Simulation summary

r2SCAN+rVV10 gives AgAsSe2 (P-1) a bulk modulus of 26 GPa.

hybrid DFT (HSE06) gives tetragonal Ba$_{3}$Sc$_{2}$HfO$_{8}$ (No. 123) a calculated direct band gap of 3.16 eV.

DFT (r2SCAN) predicts that orthorhombic Na$_{4}$Zn$_{3}$Se$_{5}$ (No. 62) has a formation enthalpy of -1.08 eV/atom.

r2SCAN+rVV10 predicts that BiScO4 (Cmmm) has an average volume per atom of 12.8 A^3/atom.

DFT (r2SCAN) gives monoclinic Ca$_{7}$Mn$_{16}$BeAs$_{16}$ (No. 6) an average volume per atom of 21.1 A^3/atom.

DFT (r2SCAN) predicts that the (111) surface plane of monoclinic ZrAsP (No. 12) has a surface energy γ of 0.94 J/m^2.

r2SCAN+rVV10 gives the (10$\bar{1}$1) surface plane of hexagonal K$_{2}$Ag (No. 194) a surface energy γ of 0.05 J/m^2.

r2SCAN+rVV10 gives calcite-type aluminum orthoborate a calculated band gap of 6.88 eV.

DD-RSH-CAM with spin-orbit coupling predicts that triclinic Sc$_{3}$Ge$_{6}$SbTe$_{12}$ (No. 2) has a calculated band gap of 0.74 eV.

HSEsol predicts that tetragonal SrAg$_{15}$ZnGa$_{8}$Al$_{7}$Se$_{32}$ (No. 81) has a formation enthalpy of -0.68 eV/atom.

HSE06+D3 predicts that tetragonal PbF$_{3}$ (No. 132) has a calculated direct band gap of 3.48 eV, a calculated energy gap including spin-orbit interaction of 3.40 eV, a ρ of 6.92 g/cc and an energy relative to the most stable decomposition products of -29 meV/atom.

DFT (r2SCAN) gives tetragonal LiPd$_{2}$ScSe$_{2}$ (No. 122) a magnetic moment per atom of 0.00 Bohr magnetons per atom.

r2SCAN+U gives Sr8CoMn7Se8O48 (P312) (remark: the magnetic order is undecided) a magnetic moment per atom of 0.06 Bohr magnetons per atom.

r2SCAN+rVV10 gives CuCd(OH)Cl2 (P-3m1) a bulk modulus of 30 GPa.

r2SCAN+rVV10 predicts that triclinic AsTe$_{3}$ (No. 1) has a ρ of 5.56 g/cc, an energy relative to the most stable decomposition products of 46 meV/atom and a cohesive energy E$_{c}$ of 2.60 eV/atom.

DFT (r2SCAN) predicts that monoclinic Ca$_{4}$MgTe$_{3}$Se$_{2}$ (No. 8) has a calculated band gap of 2.27 eV.

DFT (r2SCAN) predicts that the (10$\bar{1}$1) surface plane of rhombohedral Co$_{2}$Ir$_{3}$ (No. 166) has a surface energy γ of 2.48 J/m^2.

DFT (r2SCAN) gives monoclinic Hf$_{3}$Au$_{4}$Sn$_{4}$ (No. 8) a formation enthalpy of -0.41 eV/atom.

DFT (r2SCAN) predicts that hexagonal CsTi$_{2}$W$_{7}$Si$_{18}$N$_{36}$ (No. 187) has a largest atom-resolved magnetic moment of 0.13 Bohr magnetons, a saturation magnetic polarisation J$_{s}$ of 0.01 T and an absolute DOS spin polarization at E$_{F}$ of 25 %.

DFT (r2SCAN) gives tetragonal Y$_{2}$ZrSi$_{2}$ (No. 127) a magnetic moment per atom of 0.00 Bohr magnetons per atom.

r2SCANh predicts that NaSr5GeSe5 (Pm) has an average volume per atom of 30.2 A^3/atom.

DFT (r2SCAN) predicts that PbTcO3 (Imma) has a magnetic moment per atom of 0.00 Bohr magnetons per atom.

DD-r2SCANH with spin-orbit coupling gives rhombohedral YInS$_{2}$ (No. 166) a calculated band gap of 1.83 eV.

derived from HSE06, and from the study of doping limits (r2SCAN+rVV10, against HSE06's band edges) predicts that CuAlSiSe4 (I-4) has a width of the Fermi-level window between the doping limits of 1.20 eV.

DFT (r2SCAN) predicts that Ca3Al2Si3O12 (Ia-3d) (face: (0 0 1)) has a surface energy of the most stable (001) termination of 1.47 J/m^2.

DFT (r2SCAN) gives Mg7MnGa8Al8O32 (C2) a modulus of rigidity (G) of 114 GPa and an elastic modulus (E) of 288 GPa.

DFT (r2SCAN) predicts that NaSn2F9 (P-3c1) has a modulus of rigidity (G) of 17 GPa and an elastic modulus (E) of 40 GPa.

DFT (r2SCAN) gives orthorhombic ZrNi$_{2}$Zn$_{3}$ (No. 44) a ρ of 8.15 g/cc, an energy relative to the most stable decomposition products of 21 meV/atom, a cohesive energy E$_{c}$ of 3.57 eV/atom and a DOS(E$_{F}$) of 0.24 per eV per atom.

DFT (r2SCAN) gives TiTaC (R-3m) a ρ of 9.88 g/cc, an energy relative to the most stable decomposition products of 27 meV/atom, a cohesive energy E$_{c}$ of 7.46 eV/atom and a DOS(E$_{F}$) of 0.55 per eV per atom.

DFT (r2SCAN) predicts that rhombohedral Cs$_{4}$Hf$_{10}$Zr$_{4}$C$_{7}$O$_{14}$ (No. 146) has a ρ of 7.89 g/cc, an energy relative to the most stable decomposition products of 51 meV/atom, a cohesive energy E$_{c}$ of 7.04 eV/atom and a DOS(E$_{F}$) of 0.12 per eV per atom.

DFT (r2SCAN) predicts that CaAgTlIn (P21/m) has an average volume per atom of 25.0 A^3/atom.

DFT-PBEsol predicts that rhombohedral Cs$_{3}$LaIrO$_{6}$ (No. 167) has a largest atom-resolved magnetic moment of 0.99 Bohr magnetons, a saturation magnetic polarisation J$_{s}$ of 0.00 T and a magnetic energy difference ΔE = E$_{other}$ − E$_{FM}$ (lowest-energy other order) of -40 meV per magnetic atom.